Y$_{5}$Ag$_{2}$Bi in No. 140 by r²SCAN -> D$_{calc}$ 6.57 g/cc, formation energy ΔE$_{cp}$ relative to the most competing phases 10 meV per atom, cohesive energy (E$_{coh}$) 4.02 eV/atom, DOS(E$_{F}$) 0.90 per eV per atom
V$_{3}$CAs in No. 63 by GGA-PBEsol -> D$_{calc}$ 6.79 g/cc, formation energy ΔE$_{cp}$ relative to the most competing phases -3 meV per atom, DOS(E$_{F}$) 0.76 per eV per atom
LuPtIn in No. 189 by r²SCAN -> D$_{calc}$ 12.93 g/cc, formation energy ΔE$_{cp}$ relative to the most competing phases -59 meV per atom, cohesive energy (E$_{coh}$) 5.22 eV/atom, DOS(E$_{F}$) 0.67 per eV per atom
RbBiSiS$_{4}$ in No. 14 by r²SCAN -> D$_{calc}$ 3.92 g/cc, formation energy ΔE$_{cp}$ relative to the most competing phases -24 meV per atom, cohesive energy (E$_{coh}$) 3.72 eV/atom [experiment: RbBiSiS4 (monoclinic): density = 4.015 g/cm³ (153 K, X-ray density)]
K$_{6}$Pb$_{2}$O$_{5}$ in No. 2 by r²SCAN -> D$_{calc}$ 4.09 g/cc, formation energy ΔE$_{cp}$ relative to the most competing phases -10 meV per atom, cohesive energy (E$_{coh}$) 3.31 eV/atom
LiGe3SbTe5 in R3m by r2SCAN+rVV10 -> D$_{calc}$ 5.98 g/cc, formation energy ΔE$_{cp}$ relative to the most competing phases 33 meV per atom, cohesive energy (E$_{coh}$) 3.13 eV/atom
Y$_{11}$Ge$_{10}$ in No. 139 by r²SCAN -> D$_{calc}$ 5.76 g/cc, formation energy ΔE$_{cp}$ relative to the most competing phases 24 meV per atom, cohesive energy (E$_{coh}$) 4.97 eV/atom, DOS(E$_{F}$) 0.38 per eV per atom
PaAs$_{2}$ in No. 129 by r²SCAN -> D$_{calc}$ 9.65 g/cc, formation energy ΔE$_{cp}$ relative to the most competing phases -143 meV per atom, cohesive energy (E$_{coh}$) 5.10 eV/atom, DOS(E$_{F}$) 0.61 per eV per atom
CuMnVO$_{4}$ in No. 63 by r2SCAN+U -> D$_{calc}$ 4.79 g/cc, formation energy ΔE$_{cp}$ relative to the most competing phases 25 meV per atom
Co$_{2}$GeAs in No. 14 by GGA-PBEsol -> D$_{calc}$ 8.65 g/cc, formation energy ΔE$_{cp}$ relative to the most competing phases -21 meV per atom, DOS(E$_{F}$) 0.22 per eV per atom
NaBaSbS$_{3}$ in No. 14 by r²SCAN -> D$_{calc}$ 3.79 g/cc, formation energy ΔE$_{cp}$ relative to the most competing phases -19 meV per atom, cohesive energy (E$_{coh}$) 3.79 eV/atom
RhTh2Br2 in R-3m by HSE06+D3 -> D$_{calc}$ 8.40 g/cc, formation energy ΔE$_{cp}$ relative to the most competing phases 47 meV per atom
Zn$_{3}$In$_{2}$Te$_{6}$ in No. 146 by r2SCAN+U -> D$_{calc}$ 5.57 g/cc, formation energy ΔE$_{cp}$ relative to the most competing phases 19 meV per atom
Ba2GdCu3O6 in P4/mmm by r2SCAN+U -> D$_{calc}$ 6.70 g/cc, formation energy ΔE$_{cp}$ relative to the most competing phases -14 meV per atom
Hg$_{3}$Br$_{2}$ in No. 43 by r2SCAN+D4 -> D$_{calc}$ 7.84 g/cc, formation energy ΔE$_{cp}$ relative to the most competing phases 56 meV per atom
BaAg$_{3}$In$_{3}$ in No. 59 by r2SCAN+rVV10 -> D$_{calc}$ 7.90 g/cc, formation energy ΔE$_{cp}$ relative to the most competing phases 28 meV per atom, cohesive energy (E$_{coh}$) 3.11 eV/atom, DOS(E$_{F}$) 0.37 per eV per atom
SrTi$_{4}$O$_{9}$ in No. 59 by r²SCAN -> D$_{calc}$ 4.05 g/cc, formation energy ΔE$_{cp}$ relative to the most competing phases 35 meV per atom, cohesive energy (E$_{coh}$) 6.63 eV/atom
Li$_{3}$Mg$_{4}$Zn$_{2}$ in No. 164 by r²SCAN -> D$_{calc}$ 2.55 g/cc, formation energy ΔE$_{cp}$ relative to the most competing phases 3 meV per atom, cohesive energy (E$_{coh}$) 1.74 eV/atom, DOS(E$_{F}$) 0.29 per eV per atom
Li$_{4}$Zn(PO$_{4}$)$_{2}$ in No. 14 by r2SCAN+U -> D$_{calc}$ 2.91 g/cc, formation energy ΔE$_{cp}$ relative to the most competing phases 3 meV per atom
GdZnSi in P-6m2 by r²SCAN -> D$_{calc}$ 6.92 g/cc, formation energy ΔE$_{cp}$ relative to the most competing phases 6 meV per atom, cohesive energy (E$_{coh}$) 4.07 eV/atom, DOS(E$_{F}$) 0.40 per eV per atom
GaGeO$_{2}$ in No. 166 by r²SCAN -> D$_{calc}$ 6.13 g/cc, formation energy ΔE$_{cp}$ relative to the most competing phases 183 meV per atom, cohesive energy (E$_{coh}$) 4.56 eV/atom, DOS(E$_{F}$) 0.10 per eV per atom
Bi$_{2}$Te in No. 164 by HSE06+D3 -> D$_{calc}$ 9.25 g/cc, formation energy ΔE$_{cp}$ relative to the most competing phases 1 meV per atom
Ag$_{2}$ZnMnO$_{4}$ in No. 13 by r2SCAN+U -> D$_{calc}$ 6.91 g/cc, formation energy ΔE$_{cp}$ relative to the most competing phases -36 meV per atom
Sc$_{3}$S$_{4}$ in No. 12 by r2SCAN+rVV10 -> D$_{calc}$ 3.18 g/cc, formation energy ΔE$_{cp}$ relative to the most competing phases 47 meV per atom, cohesive energy (E$_{coh}$) 5.76 eV/atom, DOS(E$_{F}$) 0.20 per eV per atom
CaAu$_{6}$Si$_{2}$ in No. 166 by r²SCAN -> D$_{calc}$ 11.95 g/cc, formation energy ΔE$_{cp}$ relative to the most competing phases 45 meV per atom, cohesive energy (E$_{coh}$) 3.83 eV/atom, DOS(E$_{F}$) 0.28 per eV per atom
inverse trirutile Mn$_{2}$TeO$_{6}$ in No. 14 by r²SCAN -> D$_{calc}$ 5.74 g/cc, formation energy ΔE$_{cp}$ relative to the most competing phases 53 meV per atom, cohesive energy (E$_{coh}$) 4.51 eV/atom [experiment: Mn2TeO6 (trirutile, P42/mnm): density = 5.72 g/cm³ (powder, X-ray density)]
AgCoPO$_{4}$ in No. 2 by r2SCAN+U -> D$_{calc}$ 5.30 g/cc, formation energy ΔE$_{cp}$ relative to the most competing phases -7 meV per atom
SrTiN2 in P4/nmm by r²SCAN -> D$_{calc}$ 4.68 g/cc, formation energy ΔE$_{cp}$ relative to the most competing phases -134 meV per atom, cohesive energy (E$_{coh}$) 5.62 eV/atom
MgAl2S4 in Cccm by r²SCAN -> D$_{calc}$ 2.42 g/cc, formation energy ΔE$_{cp}$ relative to the most competing phases 161 meV per atom, cohesive energy (E$_{coh}$) 4.20 eV/atom
CaPb2O2Cl2 in C2/m by optB86b-vdW -> D$_{calc}$ 5.86 g/cc, formation energy ΔE$_{cp}$ relative to the most competing phases -14 meV per atom
La$_{4}$BiSe$_{3}$ in No. 166 by r²SCAN -> D$_{calc}$ 6.82 g/cc, formation energy ΔE$_{cp}$ relative to the most competing phases 20 meV per atom, cohesive energy (E$_{coh}$) 5.20 eV/atom, DOS(E$_{F}$) 0.53 per eV per atom
NaPb$_{3}$O$_{6}$ in No. 146 by vdW-DF-cx -> D$_{calc}$ 8.33 g/cc, formation energy ΔE$_{cp}$ relative to the most competing phases 12 meV per atom, DOS(E$_{F}$) 0.20 per eV per atom